Calculated properties

r²SCAN ΔSCF gives the carbon–oxygen complex (C_Si–O_N) in β-silicon nitride (charge +1, on the N site with 3 Si at 1.73 Å, atom: N with 1 C at 1.40 Å and 2 Si at 1.81 to 1.84 Å, 1.4 Å from the defect) (remark: such values missed their lab check) a N 1s XPS chemical shift vs. the equivalent site in the defect-free crystal of 1.79 eV, a N 1s core-level shift with respect to the site-averaged pristine bulk value of 1.89 eV, an initial-state component of the nitrogen 1s XPS chemical shift, referenced to the same crystallographic site in the defect-free host of 2.00 eV and a ΔE_B(N 1s) due to final-state effects (vs. the same site in the pristine host) of -0.21 eV.
HSE06 ΔSCF on r²SCAN+rVV10 geometries predicts that an N atom (in C9H23HfN3; bonded to 2 C and Hf; accepting an H bond from O; one of 2 alike) of the adsorbed product of the step O-Hf(NEtMe)3* + H → O-Hf(NEtMe)2(NMeCHMe)* + H2 (earlier: Hf(NEtMe)4 binds at O-H and loses NEtMe as HNEtMe) on α-cristobalite SiO2(101) with 4.9 Q³ silanols/nm² (coverage 0.61 per nm²) (remark: not checked against measurements; the product may have lower forms) has a nitrogen 1s core-level shift (CLS) from the N site with 2 C and one Hf as nearest neighbours in an isolated Hf(NEtMe)4 molecule of 0.31 eV.